{"formula": "SiGe5N8", "sg": "Pm", "case": "-1.5% biaxial strain in the (001) plane", "xc": "r2SCAN meta-GGA", "remark": "doubtful", "hole mass (harmonic mean over directions) [m_e]": 3.797}
{"formula": "Cd3 Se4 Zn1", "sg": "Cmmm", "xc": "GGA-PBEsol", "lattice constant a [Å]": 7.903, "lattice constant b [Å]": 11.11, "lattice constant c [Å]": 3.950, "density [g/cm³]": 6.878, "mean distance to the nearest neighbour [Å]": 2.651}
{"formula": "Ni1 Si2 Ti1", "sg": "P4/mmm", "xc": "GGA-PBE", "remark": "doubtful: it includes the strain energy of another functional's geometry", "energy of formation [eV/atom]": -0.5}
{"formula": "Se1 Te1 V1", "case": "2D form", "xc": "GGA-PBE", "largest spin moment on one atom [μB]": 1.059}
{"formula": "Cr2 Ni1 O6 Pt1", "sg": "Cmmm", "xc": "PBE+U", "lattice constant a [Å]": 7.332, "lattice constant b [Å]": 9.963, "lattice constant c [Å]": 3.031}
{"formula": "Cd1 Ga1 In1 S4", "sg": "P222", "xc": "PBEsol+D3(BJ)", "hole mass (harmonic mean over directions) [m_e]": 0.420, "shear modulus (Hill average) [GPa]": 19.87, "Young's modulus (Hill average) [GPa]": 52.51, "Poisson's ratio (Hill average)": 0.321, "longitudinal speed of sound in a polycrystal [km/s]": 4.108}
{"formula": "Co1 Cu1 Nb6", "sg": "Pm-3", "case": "+1.6% axial strain in the [001] direction", "xc": "r2SCAN meta-GGA", "volume [Å³/atom]": 16}
{"formula": "Nb1 S3 Se1 Sn1", "sg": "P3m1", "xc": "PW91", "density of states within about 0.2 eV of the Fermi level [states/eV per atom]": 0.423}
{"formula": "Cr3 Fe1 O6", "sg": "R3", "case": "(0001) biaxial strain, ε = -1%", "xc": "GGA-PBE", "remark": "doubtful", "largest spin moment on one atom [μB]": 3.779, "energy relative to the unstrained cell [meV/atom]": 1.837}
{"formula": "face-centered cubic aluminium", "xc": "AM05", "density of states within about 0.2 eV of the Fermi level [states/eV per atom]": 0.413, "mean Fermi velocity [10⁵ m/s]": 14.26}
{"formula": "scandium orthotantalate (ScTaO4)", "sg": "P-4m2", "xc": "SCAN", "remark": "doubtful: it includes the strain energy of another functional's geometry", "energy of formation [eV/atom]": -3.4}
{"formula": "Co1 Cu3", "sg": "Pmmm", "case": "(001) biaxial strain, ε = +1%", "xc": "GGA-PBEsol", "volume [Å³/atom]": 11}
{"formula": "K4Ni7In2", "sg": "R-3m", "xc": "GGA-PBE", "volume [Å³/atom]": 23}
{"formula": "ScHf5", "sg": "P-62m", "xc": "GGA-PBE", "volume [Å³/atom]": 23}
{"formula": "Ba2 O6 Ti1 Zr1", "sg": "P4/mmm", "xc": "PBE+U", "remark": "doubtful", "hole mass (harmonic mean over directions) [m_e]": 1.260}
{"formula": "Cu1 O8 Rh4 Zn1", "sg": "F-43m", "case": "(111) biaxial strain, ε = -3.6%", "xc": "GGA-PBE", "volume [Å³/atom]": 11}
{"formula": "S6 Sn1 W2", "sg": "P3m1", "xc": "PW91", "density of states within about 0.2 eV of the Fermi level [states/eV per atom]": 0.065}
{"formula": "N6 Nb2 Ti3 Zr1", "sg": "P4/mmm", "xc": "r2SCAN meta-GGA", "volume [Å³/atom]": 10}
{"formula": "copper scandium oxide (CuScO2)", "sg": "R-3m", "case": "fixed CuInO2 cell", "xc": "GGA-PBE", "mean distance to the nearest neighbour [Å]": 1.966, "mean distance from the Sc site to its 6 nearest neighbours [Å]": 2.197}
{"formula": "Ge1 Ni1 Pd1 Si1", "sg": "Pm", "case": "+1.6% axial strain in the [100] direction", "xc": "optB86b-vdW", "calculated band gap [eV]": 0.0}
{"formula": "kesterite AZTS", "xc": "r2SCAN meta-GGA", "energy of formation [eV/atom]": -0.5}
{"formula": "gallium monoselenide (GaSe)", "case": "2D form, +0.8% uniaxial strain along the shortest lattice vector", "xc": "GGA-PBEsol", "lowest optical phonon at the zone centre (negative if imaginary) [cm⁻¹]": 53.33}
{"formula": "Al2Zr2O7", "sg": "C2/m", "xc": "DFT-LDA", "mean electron mass [m_e]": 1.27}
{"formula": "Ti2ZnSn", "sg": "Pmmm", "xc": "PET-OMat-S (machine-learned potential)", "lowest optical phonon at the zone centre (negative if imaginary) [cm⁻¹]": 106.0}